Simulation summary

MEAM (force field) run on CoPt in C2/m, monoclinic finished: shear modulus (VRH average) = 70.17 GPa, Hill-averaged Young's modulus = 191.0 GPa, νH = 0.361, vL (polycrystal) = 4.541 km s⁻¹, polycrystalline shear wave velocity = 2.119 km s⁻¹, Debye characteristic temperature from elastic data = 298.4 K; vs expt.: CoPt (phase not stated): Young's modulus 196.13 GPa (tempered after quenching, partly ordered)
r²SCAN run on AgCuSn in I4/mmm, tetragonal, (001)-oriented surface, 6.6 Å thick layer (remark: doubtful: it includes the strain energy of another functional's geometry) finished: E_surf = 0.74 J m⁻²
GGA-PBEsol run on PbCdTe2 in R-3m, rhombohedral, (11-20)-oriented surface, 4.4 Å thick layer finished: IP = 4.93 eV
GGA-PBEsol run on CdSnP2 in P3m1 (remark: without LO-TO splitting) finished: top zone-centre optical mode = 326 cm^-1
GGA-PBEsol run on Ga3As2Sb in I-4m2, tetragonal, (100)-oriented surface, 4.1 Å thick layer finished: IP = 4.83 eV
optB88-vdW run on TiSnSe4 in P2/m, monoclinic, two-dimensional crystal, 1 ML finished: work function φ = 5.89 eV
GGA-PBE run on InGaSe3 in R3c, (11-20) surface, 6.8 Å film finished: computed Eg = 0.74 eV
revPBE run on TiNi2AuZn2 in P4mm, tetragonal, (110)-oriented surface, 4.2 Å thick layer finished: E_surf = 1.55 J m⁻²
MACE-MPA-0 (machine-learned potential) run on Sc2InAl3N6 in P31m, trigonal, C substituting for N (C(N)) (next to 3 Al and 1 In), substitution level 1/18 finished: energy of substitution = 2.82 eV
GGA-PBEsol run on SrHfZn3CdSb4 in Pm finished: mean interatomic distance between zinc and its 6 nearest neighbouring atoms = 2.866 angstrom, mean interatomic distance between cadmium and its 6 nearest neighbouring atoms = 2.923 angstrom
PBE+D3(BJ) run on SnGeSb4Se8 in Cm, monoclinic, two-dimensional crystal, 1 ML (remark: doubtful) finished: EA = 5.37 eV
LDA run on TiS2 in P6_3/mmc, hexagonal, two-dimensional crystal, 1 ML finished: EA = 6.30 eV